DFT results

PbI$_2$ (P6$_3$/mmc), carriers: holes / a calculation of masses (PBEsol's bands fitted to HSE06's, with spin-orbit coupling) / average hole effective mass (HSE06): 0.93 m_e / smallest principal hole effective mass (HSE06): 0.73 m_e / HSE06 hole effective mass along the heaviest direction: 1.07 m_e / HSE06 density-of-states hole mass m$_{dh}$: 0.81 m_e / assured hole density-of-states effective mass (HSE06): 0.81 m_e / HSE06 hole complexity factor: 0.80
CaIn2N2 (P63/mmc), carriers: both / HSE06 with spin-orbit coupling where it matters, averaged at 300 K / average hole effective mass (HSE06): 0.46 m_e
beta-Mg3As2 (P-3m1), carriers: holes / a calculation of masses (PBEsol's bands fitted to HSE06's, with spin-orbit coupling) / average hole effective mass (HSE06): 0.31 m_e / smallest principal hole effective mass (HSE06): 0.13 m_e / HSE06 hole effective mass along the heaviest direction: 1.17 m_e / HSE06 density-of-states hole mass m$_{dh}$: 0.50 m_e / assured hole density-of-states effective mass (HSE06): 0.50 m_e / HSE06 hole complexity factor: 2.1
Ra$_2$ZnN$_2$ (I4/mmm) / HSE06 with spin-orbit coupling where it matters, averaged at 300 K / average hole effective mass (HSE06): 0.81 m_e
RaBaZnN2 (P4/nmm) / HSE06 with spin-orbit coupling where it matters, averaged at 300 K / average hole effective mass (HSE06): 0.94 m_e